First-principles data

Calculations on monoclinic Mn2FeF6 [C2/m] with r2SCAN+U yield a formation energy from the elements of -2.8 eV atom⁻¹. With DD-RSH-CAM with spin-orbit coupling, we obtain for Zr2N2Se [P63/mmc] a calculated difference between the lowest direct and fundamental band gaps (E_dir − E_g) in DD-RSH-CAM of 1.36 eV. Calculations on tetragonal NiAuF5 [P4/mmm] with r2SCAN+U yield a density of 4.88 g/cm³. With hybrid DFT (HSE06), we obtain for rhombohedral Mg2AlCr3O8 [R-3m] a calculated bandgap of 5.0 eV. Calculations on CsAu3O4 [Cmmm] (no spin) with DFT (r2SCAN) yield a formation energy from the elements of -0.4 eV atom⁻¹. With DD-r2SCANH with spin-orbit coupling, we obtain for trigonal YGeNbO6 [P312] a calculated bandgap of 5.5 eV. With DFT (r2SCAN), we obtain for LiBeSb [F-43m] a modulus of elasticity in shear of 54.6 GPa and a Young's modulus E of 125 GPa. With r2SCAN+U, we obtain for rhombohedral Ni3O3F [R-3m] a largest local moment of 1.64 μ_B, a saturation magnetization of 0.16 T, an absolute spin polarisation at the Fermi level of 100 % and a magnetic energy difference ΔE = E_other − E_FM (lowest-energy other order) of -30 meV per magnetic atom. With DFT (r2SCAN), we obtain for orthorhombic MgPtSi [Pnma] an occupied Pt d-state mismatch relative to copper of 1.51 eV. Calculations on orthorhombic KNaPdF4 [Pmmm] with hybrid DFT (HSE06) yield a calculated E_g^dir of 3.17 eV. Calculations on rhombohedral Y2Fe3Rh [R-3m] with DFT (r2SCAN) yield a formation energy from the elements of -0.3 eV atom⁻¹. Calculations on LiBePO4 [R3] with hybrid DFT (HSE06) yield a calculated E_g^dir of 8.40 eV and a density of 2.70 g/cm³. Calculations on monoclinic FeVO3F [Cc] with r2SCAN+U yield a calculated bandgap of 1.3 eV. With DFT (PBE), we obtain for orthorhombic HfRhSi [Pnma] a density of 10.79 g/cm³, an E_hull (compound itself excluded from the hull) of -105 meV atom⁻¹, a cohesive energy E_c of 6.62 eV atom⁻¹ and a Fermi-level density of states of 0.72 per eV per atom. Calculations on TbZn [Pm-3m] with DFT (PBE) (remark: 4f levels left out) yield a calculated bandgap of 0.0 eV. With DFT (PBE), we obtain for hexagonal LiCo6Ge4P2 [P6/mmm] a net magnetic moment μ of 0.0 μB per atom.